First-principles data

Task: estimate the r2SCAN ΔSCF on r2SCAN+rVV10 geometries result for a Cl atom (bonded to Ta; Cl-Ta 2.25 Å) of intact adsorbed TaCl5 on clean Si₀.₅Ge₀.₅(100)-p(2×2) with buckled dimers (adsorption density 0.82 nm⁻²) (remark: not checked against measurements; one random arrangement of the alloy; partly dissociated, with a bond stretched by over 18%).
Answer: initial-state contribution to the Cl 2p3/2 core-level shift relative to Cl bonded to Ta in gaseous TaCl₅, a mean over 5 such atoms 0.47 eV